Ga3As2Sb [P3m1, no. 156] / LDA / volume 24.1 Å³ per atom
LaSVO6 [C2/c, no. 15] / PBE+U / energy of formation -2.44 eV per atom